Q: What does BEEF-vdW give for the (010) facet of Ca2Pt2Cd (Immm, #71) (8.7 Å thick)?
A: The work function φ is 3.59 eV.

Task: estimate the HISS result for the (110) facet of MnIr4 (I4/m, #87) (8.5 Å thick) (remark: not the ground state).
Answer: work function φ 5.09 eV

Q: What does DFT-PBEsol give for the (110) surface of ZrNb3C2N2 (P4/mmm) (4.5 Å film)?
A: The work function φ is 3.19 eV.

Q: What does DFT (r2SCAN) give for a (10-10) film of Ti3Nb3GeSi2 (about 12 Å thick (on the ordered crystal's own axes))?
A: The work function φ is 4.21 eV.

Q: What does hybrid DFT (HSE06) give for the (001) facet of NbSn (Cmcm, #63) (11.1 Å thick)?
A: The work function φ is 3.66 eV.

Task: estimate the hybrid DFT (HSE06) result for the (010) facet of Sn6S2SeTe3 (C2/m, #12) (6.4 Å thick) (remark: doubtful).
Answer: work function φ 4.32 eV

Q: What does PBEsol+SOC give for the (110) facet of FeCoPt (I4mm, #107) (3.8 Å thick)?
A: The work function φ is 5.05 eV.

Q: What does r2SCAN+rVV10 give for the (101) facet of MgSc3Ni2 (P4/mmm, #123) (9.1 Å thick)?
A: The work function φ is 3.74 eV.

Q: What does DFT (r2SCAN) give for the (100) facet of InAu2Sb (Pmmn, #59) (8.7 Å thick)?
A: The work function φ is 4.47 eV.

Q: What does WC give for the (010) facet of V6Mo2Mn (C2/m, #12) (8.5 Å thick)?
A: The work function φ is 4.49 eV.

Q: What does hybrid DFT (HSE06) give for a (001)-oriented film of Ti3In (~10 Å slab cut parallel to {10-10} of the hexagonal parent structure, with Ga occupying the outermost In sites)?
A: The work function φ is 4.11 eV.

Task: estimate the hybrid DFT (HSE06) result for the (110) facet of Ti2RuNi2Al5 (P4/mmm, #123) (6.2 Å thick).
Answer: work function φ 4.37 eV

Task: estimate the r2SCAN+SOC result for the (11-20) surface of Cu3Sn (P63/mmc) (5.5 Å film) (remark: doubtful).
Answer: work function φ 4.31 eV

Q: What does DFT-PBEsol give for a (0001) film of Al (about 14 Å thick, with Ag for the outermost Al)?
A: The work function φ is 4.66 eV.

Task: estimate the DFT (r2SCAN) result for the (100) surface of CaMgIn (Pnma) (7.7 Å film).
Answer: work function φ 3.02 eV

Q: What does DFT (r2SCAN) give for the (110) facet of Nb2CrRu (P4/mmm, #123) (8.7 Å thick) (remark: doubtful: the cells may be in different spin or electronic states, so their differences needn't come from the stated change)?
A: The work function φ is 4.52 eV.